First-principles data

Compound & Symmetry & Functional & Result \\
\hline
α-WB & I41/amd & PBEsol & density of states within about 0.2 eV of the Fermi level 0.297 states/eV per atom \\
HfIrIn$_5$ & P4/mmm, No. 123 & MS-B86bl & calculated band gap 0.00 eV \\